When RbAlSiO₄ [Pna2₁] is calculated with PBE0, the net magnetic moment is 0.00 μB/atom.
In experiments on KI (Fm-3m), the formation enthalpy is -327.9 kJ/mol (298 K). We ran DFT-PBE on potassium iodide [Pm3̄m] and found that its formation energy is -1.43 eV/atom.
We ran DFT-r2SCAN on Lu3Ni3Bi4 [I-43d] and found that its volume is 21.9 Å³/atom.
We ran DFT-HSE06 on BaCO3 [Fm-3m] and found that its net magnetic moment is 0.00 μB/atom.
When MnP-type molybdenum monoarsenide is calculated with DFT-r2SCAN, the formation energy is -0.27 eV/atom.
When HfTi₈C [R3m] is calculated with DFT-r2SCAN, the formation energy is -0.18 eV/atom.
We ran DFT-PBE on Li₈Pd₉Pb₃ [C2/m] and found that its formation energy is -0.36 eV/atom.
Experiment gives GdAl2 (Fd-3m) a saturation moment per atom of 2.33 μB (C15). When MgCu2-type GdAl₂ is calculated with DFT-PBE, the net magnetic moment is 2.47 μB/atom.
We ran r²SCAN+U+rVV10 on K₄Fe₃Cl₁₂ [I4/mmm] and found that its largest atomic moment is 3.96 μB, its magnetisation is 0.00 T and its lead of parallel spins over the best other order is -164 meV per magnetic atom.
When Nb₃B₃C [Cmcm] is calculated with DFT-PBE, the net magnetic moment is 0.00 μB/atom.
When TmAgTe2 (trigonal, CuScS2 type, P3m1) is measured, the density is 7.93 g/cm³ (X-ray). We ran r²SCAN+rVV10 on TmAgTe₂ [P3̄m1] and found that its density is 7.93 g/cm³ and its energy above competing phases is 8 meV/atom.
We ran an optimally tuned hybrid (PBE-based, with a spin-orbit correction) on Ba₂TiPoO₆ [R3̄] and found that its calculated excess of the least direct gap over the band gap, by the optimally tuned hybrid is 0.00 eV.
When Cs₂SnBi₂ [Ibam] is calculated with DFT-HSE06, the volume is 50.7 Å³/atom.
When RuAsPo [P2₁/c] is calculated with DFT-HSE06, the calculated least direct gap is 1.31 eV.
We ran r²SCAN+rVV10, at 300 K with vibrations on hafnium diphosphide [Pnma] and found that its volume at 300 K with vibrations by r2SCAN is 16.42 Å³ per atom.
When Bi₃O₄Cl [C2/c] is calculated with DFT-PBE, the net magnetic moment is 0.00 μB/atom.
We ran DFT-PBE on ordered Rb₀.₅Li₀.₅F [C2/c] and found that its net magnetic moment is 0.00 μB/atom.
We ran DFT-PBE on CsAuS [Cmcm] and found that its calculated least direct gap is 1.99 eV.
When Cs₄Rb₂Br₃Cl₃ [I4/mmm] is calculated with r²SCAN+rVV10, the formation energy is -2.17 eV/atom.
When (SOBr2)(SO2Cl2) [P-1] is calculated with r²SCAN+D4, the formation energy is -0.65 eV/atom.
When silicon telluride [C2/m] is calculated with r²SCAN+rVV10, the volume is 34.4 Å³/atom.
We ran DFT-r2SCAN on NaCrON [Pna2₁] and found that its largest atomic moment is 1.68 μB, its magnetisation is 0.44 T, its size of the spin polarisation at Fermi level is 100 % and its lead of parallel spins over the best other order is 13 meV per magnetic atom.
When ordered Rb₀.₅Na₀.₅CuO₂ [Pmmn] is calculated with r²SCAN+rVV10, the formation energy is -1.14 eV/atom.
We ran r²SCAN+rVV10 on Tl₄TbTe₅ [P3m1] and found that its density is 7.62 g/cm³ and its states at Fermi level is 0.594 per eV per atom.